Task: estimate the r2SCAN+rVV10 result for hydrogenated amorphous silicon carbonitride (SiCN:H) with 21% H (remark: the glass is a bond-switching model).
Answer: calculated gap with tail states 3.14 eV

Task: estimate the HSE06 result for amorphous In2O3 (in cells of 150 atoms) (remark: a learned potential made the glass; this method's gaps are too narrow, to judge by measurements; larger cells give narrower gaps).
Answer: calculated gap with tail states 1.87 eV